Computed values

Calculations on a surface Ni atom (bonded to 4 Si, and to F of the adsorbate; 0.2 Å above the adsorbate-free surface's top heavy atom) beside reacted MoF6 (split into F4Mo (on Ni and Si) and 2 × F (on Si)) on bare Pnma-NiSi(010) (shortest cell edge along b) (surface coverage 0.89 nm⁻²) with PBEsol ΔSCF on r²SCAN+rVV10 geometries (remark: its lab check passed, but had no case like this; the thin slab distorts; the surface is metastable, as it has a lower form; its calibration, in a metal, may not carry over; other products may be lower) yield a core-level Ni 2p3/2 binding energy (from the Fermi level, calibrated to one measured line) of 853.06 eV.

Calculations on a surface Ni atom (bonded to 6 Al and 4 Ni, and to As of the adsorbate; level with the adsorbate-free surface's top heavy atom) beside intact adsorbed AsH3 on clean NiAl(110) (surface coverage 1.08 nm⁻²) with r²SCAN ΔSCF on r²SCAN+rVV10 geometries (remark: its lab check passed, but had no case like this; at best metastable, as a reacted form is lower) yield a core-level Ni 2p3/2 binding energy (from the Fermi level, calibrated to one measured line) of 852.98 eV, a core-level Ni 2p3/2 binding-energy shift (relative to the substrate's own line) of 0.11 eV, an initial-state part of the Ni 2p3/2 shift (relative to the substrate's own line) of 0.22 eV and a final-state (screening) part of the Ni 2p3/2 shift (relative to the substrate's own line) of -0.11 eV.